Computed values

According to PW6B95-D3(BJ)//ωB97X-D3(BJ), the addition reaction CrO2Cl2 + HCl → CrO(OH)Cl3 in the gas phase (remark: not checked against measurements) has a ΔH_rxn at 298 K of 80.5 kJ/mol.

According to a collision-limit estimate on CCSD(T)//PBE0-D3(BJ), the gas-phase reaction MoF5(OH) → MoF5 + OH (remark: not checked against measurements) has a log10 of an upper bound on the high-pressure rate constant in s⁻¹ at 200 °C of -11.8, a log10 of an upper bound on the high-pressure rate constant in s⁻¹ at 300 °C of -6.6 and a log10 of an upper bound on the high-pressure rate constant in s⁻¹ at 400 °C of -2.9.

At the TASK level, V_O near the a-Al2O3/a-InGa3Zn2O8 interface (4.0 Å into the amorphous InGa3Zn2O8 from interface 1, at a site bonded to 2 Ga + 1 In) (remark: one site in one model; shallow levels aren't counted; a nearby site is lower; a lower state of another sort isn't counted; a lower structure may be missing) shows a stable charge state q at E_F = E_V (amorphous InGa3Zn2O8) of 2 e and a q at E_F = E_CBM of amorphous InGa3Zn2O8 of 0.00 e.

At the HSE06 level, an O vacancy plus 2 H near the a-SiO2/a-InGaZnO4 heterointerface, model 2 (0.5 Å into the amorphous InGaZnO4 from interface 2) (remark: one site in one model; the defect moves or rebonds away from this site; a lower structure may be missing; the passivant doesn't stay bonded at the defect; a nearby site is lower; a lower state of another sort isn't counted; includes a wider rearrangement of the stack; an unsure charge correction; not checked against measurements) shows an energy change on passivation, atoms exchanged with H2 molecules, Fermi level at midgap of amorphous InGaZnO4 (negative if exothermic) of -2.55 eV.